First-principles data

Crystal; Symmetry; System; Method; Result
orthorhombic Ge5In2Sn3Sr4Zn6; Fmm2, No. 42; +0.75% equibiaxial strain in (001); DFT (PBEsol); "density of states within about 0.4 eV of the Fermi level 0.225 states/eV per atom; energy relative to the unstrained cell 0.943 meV/atom; mean in-plane stress, positive in tension 0.819 GPa"
orthorhombic CoTa6W5; Immm, No. 71; -; HISS; density of states within about 0.4 eV of the Fermi level 0.459 states/eV per atom
rhombohedral Bi2Ge3Te6; R3m, No. 160; +1.5% axial strain along [11-20] at fixed cross-section; rVV10; "density of states within about 0.4 eV of the Fermi level 0.234 states/eV per atom; energy relative to the unstrained cell 1.395 meV/atom; uniaxial stress, positive in tension 0.916 GPa"
orthorhombic ordered ScTe0.75Se0.25; Cmmm, No. 65; -; MS-B86bl; density of states within about 0.4 eV of the Fermi level 0.598 states/eV per atom
monoclinic Ir8Ni3; C2/m, No. 12; at p = 7.5 GPa; r2SCAN meta-GGA; density of states within about 0.4 eV of the Fermi level 1.114 states/eV per atom
orthorhombic Al7Cu2Pt5; Cmmm, No. 65; -; r2SCAN meta-GGA; density of states within about 0.4 eV of the Fermi level 0.227 states/eV per atom
triclinic S3V; P-1, No. 2; +4.5% shear, axes [100] and [010]; rVV10; "density of states within about 0.4 eV of the Fermi level 0.298 states/eV per atom; largest spin moment on one atom 0.930 μB; energy relative to the unstrained cell 3.304 meV/atom; shear stress 1.288 GPa"
Ti4NbW3Cu4; Pmm2; -; HSE12s; density of states within about 0.4 eV of the Fermi level 0.537 states/eV per atom